Computed values

## LiGaS2 (I-42d)
mBJ results
strong-absorption onset (α = 10 μm⁻¹): 4.890 eV
589 nm reflectivity: 12.79 %
index of refraction at 589 nm: 2.113
imaginary part of the refractive index at 589 nm: 0.000
index of refraction at 193 nm: 2.724
imaginary part of the refractive index at 193 nm: 1.148

## Sc<sub>2</sub>InF<sub>7</sub> (Cmmm)
N12 results
strong-absorption onset (α = 10 μm⁻¹): 4.602 eV
589 nm reflectivity: 7.885 %
index of refraction at 589 nm: 1.781
imaginary part of the refractive index at 589 nm: 0.000
index of refraction at 193 nm: 1.664
imaginary part of the refractive index at 193 nm: 0.505

## Cs2LiAgCl4 (P4mm)
hybrid DFT (HSE06) results
strong-absorption onset (α = 10 μm⁻¹): 5.863 eV
589 nm reflectivity: 6.278 %
index of refraction at 589 nm: 1.669
imaginary part of the refractive index at 589 nm: 0.000
index of refraction at 193 nm: 1.902
imaginary part of the refractive index at 193 nm: 0.140

## ScTaO<sub>4</sub> (Pnc2)
DD-RSH-CAM results
strong-absorption onset (α = 10 μm⁻¹): 6.604 eV
589 nm reflectivity: 11.91 %
index of refraction at 589 nm: 2.054
imaginary part of the refractive index at 589 nm: 0.000
index of refraction at 193 nm: 2.789
imaginary part of the refractive index at 193 nm: 0.056

## Bi<sub>3</sub>Sb<sub>5</sub>O<sub>4</sub>S<sub>8</sub> (Imm2)
HSE12 results
strong-absorption onset (α = 10 μm⁻¹): 1.383 eV
589 nm reflectivity: 49.08 %
index of refraction at 589 nm: 4.689
imaginary part of the refractive index at 589 nm: 2.114
index of refraction at 193 nm: 1.767
imaginary part of the refractive index at 193 nm: 2.534

## CaMgTe<sub>2</sub>Mo<sub>2</sub>O<sub>12</sub> (P-4)
hybrid DFT (HSE06) results
strong-absorption onset (α = 10 μm⁻¹): 4.338 eV
589 nm reflectivity: 13.48 %
index of refraction at 589 nm: 2.160
imaginary part of the refractive index at 589 nm: 0.000
index of refraction at 193 nm: 2.219
imaginary part of the refractive index at 193 nm: 0.784

## ZrO<sub>2</sub> (Pnma)
TASK results
strong-absorption onset (α = 10 μm⁻¹): 5.955 eV
589 nm reflectivity: 10.32 %
index of refraction at 589 nm: 1.946
imaginary part of the refractive index at 589 nm: 0.000
index of refraction at 193 nm: 2.803
imaginary part of the refractive index at 193 nm: 0.820
observed: ZrO2 (cubic, Fm-3m): refractive index = 2.15 (single crystal, at 589 nm)

## SrScAgTe<sub>3</sub> (Cmcm)
r²SCANh results
strong-absorption onset (α = 10 μm⁻¹): 2.209 eV
589 nm reflectivity: 32.50 %
index of refraction at 589 nm: 3.615
imaginary part of the refractive index at 589 nm: 0.350
index of refraction at 193 nm: 1.850
imaginary part of the refractive index at 193 nm: 1.927

## Sc<sub>2</sub>NbVO<sub>8</sub> (Amm2)
r²SCANh results
strong-absorption onset (α = 10 μm⁻¹): 5.096 eV
589 nm reflectivity: 11.96 %
index of refraction at 589 nm: 2.057
imaginary part of the refractive index at 589 nm: 0.000
index of refraction at 193 nm: 2.633
imaginary part of the refractive index at 193 nm: 0.669

## ThTlAuSeS<sub>2</sub> (Cmcm)
DFT (PBEsol) results
strong-absorption onset (α = 10 μm⁻¹): 2.126 eV
589 nm reflectivity: 37.36 %
index of refraction at 589 nm: 4.099
imaginary part of the refractive index at 589 nm: 0.417
index of refraction at 193 nm: 1.856
imaginary part of the refractive index at 193 nm: 1.799

## SrHfO<sub>3</sub> (P4/mbm)
DD-r²SCANH results
strong-absorption onset (α = 10 μm⁻¹): 7.058 eV
589 nm reflectivity: 10.51 %
index of refraction at 589 nm: 1.959
imaginary part of the refractive index at 589 nm: 0.000
index of refraction at 193 nm: 2.371
imaginary part of the refractive index at 193 nm: 0.003

## Al3Ga3PAs5 (R3)
DFT (PBEsol) results
strong-absorption onset (α = 10 μm⁻¹): 2.288 eV
589 nm reflectivity: 36.65 %
index of refraction at 589 nm: 4.049
imaginary part of the refractive index at 589 nm: 0.272
index of refraction at 193 nm: 1.122
imaginary part of the refractive index at 193 nm: 2.623